With PBEsol, we obtain for Y diffusion along the (10-11)[1-210] symmetric tilt grain boundary in hcp Ru (remark: the same calculation in r2SCAN missed its lab check) an energy of the segregated solute minus that at its most stable site in bulk Ru of -0.79 eV.